According to HSE06 at r²SCAN's lattice, the F(O) defect in ordered Hf0.5Zr0.5O2 in Pc, No. 7 (polar orthorhombic phase, Hf and Zr in alternate (001) planes, charge +1, at a 3-fold site of O, C1 symmetry, atom: the defect's F, with 2 Hf, 1 Zr and 2 O as neighbours) has an ωE (stiffest axis, all other atoms clamped) of 426 1/cm.

At the HSE06 on r²SCAN geometries level, an O atom (of a hydroxyl; neighbours In at 2.18 Å (which has 5 O), In at 2.19 Å (5 O); H at 0.982 Å; 0.98 Å from the defect) at interstitial H (charge +1; as a hydroxyl; nearest metals In at 2.6 Å, In at 2.6 Å, In at 3.0 Å, In at 3.1 Å and In at 3.2 Å) in amorphous 10:1:1 indium-gallium-zinc oxide (remark: such values missed their lab check; a learned potential made the glass; includes a lasting rearrangement of the glass; the sign means little, as η is near 1) shows a ¹⁷O NMR quadrupolar coupling parameter C_Q of 5.85 MHz and a quadrupole asymmetry parameter η of 0.78.

According to B2GP-PLYP-D3(BJ)//ωB97X-D3(BJ), dissociative electron ionisation of an isolated AsOBr molecule into AsO⁺, atomic bromine and 2 outgoing electrons (remark: not checked against measurements) has a thermochemical reaction threshold ΔE(0 K) of 11.08 eV.

At the r²SCAN+rVV10 on rescaled r²SCAN geometries level, F migration by the interstitial mechanism in Al3Sc in Pm-3m (remark: not checked against measurements) shows a migration barrier for 3D diffusion without ZPE correction of 0.60 eV and a ZPE-corrected 3D migration barrier (ZPE from r2SCAN) of 0.59 eV.

According to HSE06 on r²SCAN+rVV10 geometries, a substrate-free HfO2 film with a thickness of 8 cation layers, cut parallel to the (101) plane of the polar Pca21 crystal (polar axis c, with 2 × (F⁻ added on the positive face and O replaced by F on the negative face) per 36 Å² cell) (remark: not checked against measurements; it may have no barrier to the lower form; only metastable; the k-mesh can miss a band edge) has an ionization potential of the positively poled surface of 7.78 eV, an ionization potential (IP) of the negative polar face of 7.21 eV, a depth of the conduction band minimum below the vacuum level of the positive polar face of 3.26 eV, an EA (negative polar face) of 2.70 eV and a calculated electronic band gap (counting any surface states) of 4.52 eV.

According to r²SCAN+rVV10, the reaction Hf(NMe2)4 → Hf(NMe2)3* + NMe2* (Hf(NMe2)4 = tetrakis(dimethylamido)hafnium) at a full inhibitor layer of benzotriazole (bound by benzotriazole → C6H5N3*; 1.9 per nm²) on clean ruthenium (0001) surface (1.57 nm² cell) (remark: an unconfirmed saddle) has a dTS(Hf–N), reacting atoms of 3.09 Å, a dTS(Hf–Ru), reacting atoms of 3.36 Å and a dTS(N–Ru), reacting atoms of 2.09 Å.

At the harmonic transition-state theory on rev-vdW-DF2 level, the reaction Ni(cyclo[CCHCHCHCH])(Cp)* → Ni(Cp)* + cyclo[CCHCHCHCH]* on Ni/Si-terminated NiSi(111) (remark: this method missed its lab check on barriers; the saddle has no imaginary mode on a rigid slab) shows a log10 k_fwd (s⁻¹) at 200 °C of 11.9, a log10 k_fwd (s⁻¹) at 300 °C of 12.0, a log10 k_fwd (s⁻¹) at 400 °C of 12.1 and a lg(k_rev/s⁻¹) at 300 °C, site-normalised, unit coverages of 7.7.

According to PBEsol ΔSCF on HSE06 geometries, a Ga atom (bonded to 3 N at 1.94 to 2.09 Å and 1 Ga at 2.67 Å; 1.8 Å from the defect's centre; 0.7 Å into the GaN from the interface at the Ga face (0001) of GaN) at an N vacancy (charge -1; 1.4 Å into the GaN from the interface at the Ga face (0001) of GaN) in a stack of GaN with Si3N4 films on its polar faces (remark: atoms' shifts narrowly missed their lab check; one small model of the interface) has a Ga 2p BE shift (reference: mean line position inside defect-free GaN) of -0.75 eV, an initial-state contribution to the Ga 2p core-level shift relative to the mean line position inside defect-free GaN of -0.33 eV and a core-hole relaxation part of the Ga 2p chemical shift with respect to the mean line inside the defect-free GaN of -0.42 eV.